DFT results

| Crystal | Symmetry | Case | Functional | Remark | Result |
|---|---|---|---|---|---|
| monoclinic Br2 P2 Pt1 V2 | C2/m | uniaxial strain ε = +2% along [100] | SevenNet-l3i5 (machine-learned potential) | - | strain-induced change in total energy 1.742 meV/atom; uniaxial stress (tension positive) 1.424 GPa |
| rhombohedral ordered Mg$_{0.2}$Zn$_{0.8}$O | R3m | +4.5% (0001) biaxial strain, out-of-plane dimension fixed | MACE-MPA-0+D3(BJ) (machine-learned potential) | - | strain-induced change in total energy 43.14 meV/atom; mean in-plane normal stress in the tension-positive convention 11.37 GPa |
| tetragonal Si2 Tc2 Th1 | I4/mmm | +1.6% (001) biaxial strain, out-of-plane dimension fixed | DFT (PBEsol) | doubtful | strain-induced change in total energy 9.239 meV/atom |
| CoZnTe2 | P3m1 | +1.5% biaxial strain in the (11-20) plane, other dimensions held | MACE-MPA-0 (machine-learned potential) | - | strain-induced change in total energy 3.574 meV/atom; mean in-plane normal stress in the tension-positive convention 1.404 GPa |
| orthorhombic ordered GaP$_{0.75}$As$_{0.25}$ | Amm2 | uniaxial strain ε = +1.5% along [100] | DFT-LDA | - | strain-induced change in total energy 1.808 meV/atom; uniaxial stress (tension positive) 1.996 GPa |
| monoclinic Fe1 S2 Se2 Zr2 | Cm | (001)-plane biaxial strain: +0.5% | SevenNet-l3i5+D3(BJ) (machine-learned potential) | - | strain-induced change in total energy 0.408 meV/atom; mean in-plane normal stress in the tension-positive convention 0.657 GPa |
| orthorhombic Al1 As1 In1 Sb1 | Pmm2 | +2.4% (001) biaxial strain, out-of-plane dimension fixed | DFT (PBE) | - | strain-induced change in total energy 10.26 meV/atom; mean in-plane normal stress in the tension-positive convention 2.389 GPa |
| orthorhombic ordered Ge$_{0.25}$Si$_{0.75}$ | Pmn2$_1$ | (001)-plane biaxial strain: -1.5% | DFT-LDA | - | strain-induced change in total energy 4.978 meV/atom; mean in-plane normal stress in the tension-positive convention -2.702 GPa |
| CuInP2Se6 | - | sheet, +2% uniaxial strain along a shortest lattice vector | DFT (PBEsol) | - | strain-induced change in total energy 1.979 meV/atom; σ$_{2D}$ (uniaxial, tensile positive) 0.921 N/m |
| rhombohedral Ge1 O6 Sn1 Zn2 | R3 | (10$\bar{1}$0)-plane biaxial strain: +1.5% | MACE-MPA-0+D3(BJ) (machine-learned potential) | - | strain-induced change in total energy 4.639 meV/atom; mean in-plane normal stress in the tension-positive convention 4.605 GPa |
| trigonal Al1 B1 N2 | P3m1 | (0001)-plane biaxial strain: -3% | DFT (PBEsol) | - | strain-induced change in total energy 29.59 meV/atom; mean in-plane normal stress in the tension-positive convention -20.18 GPa |
| rhombohedral K1 S1 Sc1 Te1 | R3m | uniaxial strain ε = -1.5% along [11$\bar{2}$0] | MACE-MPA-0+D3(BJ) (machine-learned potential) | - | strain-induced change in total energy 1.162 meV/atom; uniaxial stress (tension positive) -0.942 GPa |
| monoclinic O10 Ta3 V1 | Pm | (001)-plane biaxial strain: +1.6% | DFT (PBE) | - | strain-induced change in total energy 4.595 meV/atom; mean in-plane normal stress in the tension-positive convention 3.459 GPa |
| orthorhombic O6 Pb2 Sb1 V1 | Amm2 | uniaxial strain ε = +2% along [010] | MACE-MPA-0 (machine-learned potential) | - | strain-induced change in total energy 3.068 meV/atom; uniaxial stress (tension positive) 3.579 GPa |
| orthorhombic Al1 O4 Ta1 | Pbcn | (001)-plane biaxial strain: +0.5% | PET-MAD-S 1.6 (machine-learned potential) | - | strain-induced change in total energy 0.671 meV/atom; mean in-plane normal stress in the tension-positive convention 2.143 GPa |
| cubic SrTiO3 | Pm-3m | +1.5% uniaxial strain along [111] | rigid-ion Morse (force field) | - | strain-induced change in total energy 2.516 meV/atom; uniaxial stress (tension positive) 4.440 GPa |